{"compound": "ZrO₂:Sc (Pca2₁, 12.5% cation-site substitution, 3.12% of O sites vacant for charge balance)", "system": "(111) layer strained biaxially by 0%, random alloy modelled by a single Zr₂₈Sc₄O₆₂ SQS, no domain walls, long axis as 1 and polarization direction as 3, fluorite taken as the nonpolar reference", "method": "PBEsol", "remark": "not checked against measurements; functionals disagree widely", "effective piezoelectric coefficient d33,f of a clamped film along the film normal [pm/V]": 1.86}